Calculated properties

Task: estimate the TASK result for H interstitial close to the Ge(001)/SiO$_2$ interface (z = 5.6 Å into a-SiO$_2$ (z = 0 at interface 2), nearest bonded atoms 1 O at q = +1 and 1 Si at q = -1) (remark: one site in one model; shallow levels aren't counted; its depth differs with its charge).
Answer: thermodynamically stable charge state with the Fermi level at the Ge valence band maximum 1 e and defect charge state with the Fermi level at the Ge conduction band edge -1 e

Task: estimate the TASK result for the N-decorated O vacancy close to the interface of Al$_2$O$_3$ on Ge(001) (0.4 Å into amorphous Al$_2$O$_3$ from interface 1, the upper Ge(001) face against Al$_2$O$_3$) (remark: one site in one model; shallow levels aren't counted).
Answer: thermodynamically stable charge state with the Fermi level at the Ge valence band maximum 0.00 e and defect charge state with the Fermi level at the Ge conduction band edge -1 e

Q: What does hybrid DFT (HSE06) give for a near-interface V_Ge at pseudomorphic Ge on the (001) face of Si (2.2 Å into the Ge from interface 1, at a site bonded to 4 Ge) (remark: one site in one model; shallow levels aren't counted)?
A: The thermodynamically stable charge state with the Fermi level at the Ge valence band maximum is 0.00 e and the defect charge state with the Fermi level at the Ge conduction band edge is -2 e.